Computed values

Within r2SCAN+rVV10, Zn5Se4S [I-4] is found to have a volumetric mass density of 5.15 g cm⁻³, a decomposition energy ΔEd (compound minus competing phases) of 3 meV atom⁻¹ and a cohesive energy per atom of 3.08 eV/atom. Within r2SCAN, Fe2Ni3 [C2/m] is found to have a volumetric mass density of 8.65 g cm⁻³, a decomposition energy ΔEd (compound minus competing phases) of 41 meV atom⁻¹, a cohesive energy per atom of 4.72 eV/atom and an electronic density of states at the Fermi level N(EF) of 0.66 per eV per atom. Sc2ZnN [Cmcm] was studied in r2SCAN, where its volumetric mass density equals 4.66 g cm⁻³, its decomposition energy ΔEd (compound minus competing phases) equals 56 meV atom⁻¹ and its electronic density of states at the Fermi level N(EF) equals 0.44 per eV per atom. BaCd2O3 [Imm2] was studied in r2SCAN, where its volumetric mass density equals 7.08 g cm⁻³, its decomposition energy ΔEd (compound minus competing phases) equals 20 meV atom⁻¹ and its cohesive energy per atom equals 3.89 eV/atom. Rb2CrO3 [Cmcm] was studied in r2SCAN+U, where its volumetric mass density equals 3.77 g cm⁻³ and its decomposition energy ΔEd (compound minus competing phases) equals 51 meV atom⁻¹. HgIn4P4S [I-4] was studied in r2SCAN, where its volumetric mass density equals 5.26 g cm⁻³, its decomposition energy ΔEd (compound minus competing phases) equals 36 meV atom⁻¹ and its cohesive energy per atom equals 3.00 eV/atom. Within r2SCAN, CuHg2InS4 [Pmn21] is found to have a volumetric mass density of 6.24 g cm⁻³, a decomposition energy ΔEd (compound minus competing phases) of 15 meV atom⁻¹, a cohesive energy per atom of 2.80 eV/atom and an electronic density of states at the Fermi level N(EF) of 0.00 per eV per atom. Within r2SCAN+rVV10, CePtZn [Pnma] is found to have a volumetric mass density of 10.98 g cm⁻³, a decomposition energy ΔEd (compound minus competing phases) of -52 meV atom⁻¹, a cohesive energy per atom of 4.95 eV/atom and an electronic density of states at the Fermi level N(EF) of 1.54 per eV per atom. ordered CdSe0.5S0.5 [P3m1] was studied in r2SCAN, where its volumetric mass density equals 5.15 g cm⁻³, its decomposition energy ΔEd (compound minus competing phases) equals 8 meV atom⁻¹ and its cohesive energy per atom equals 2.69 eV/atom. CaRhBe [P4/nmm] was studied in vdW-DF3-opt2, where its volumetric mass density equals 4.60 g cm⁻³, its decomposition energy ΔEd (compound minus competing phases) equals 23 meV atom⁻¹ and its electronic density of states at the Fermi level N(EF) equals 0.33 per eV per atom. Ni5GeAs [P4/mmm] was studied in r2SCAN, where its volumetric mass density equals 8.78 g cm⁻³, its decomposition energy ΔEd (compound minus competing phases) equals 11 meV atom⁻¹, its cohesive energy per atom equals 4.52 eV/atom and its electronic density of states at the Fermi level N(EF) equals 0.60 per eV per atom. Cu2MgSnTe4 [I-4] was studied in r2SCAN+rVV10, where its volumetric mass density equals 5.49 g cm⁻³, its decomposition energy ΔEd (compound minus competing phases) equals 30 meV atom⁻¹ and its cohesive energy per atom equals 3.28 eV/atom.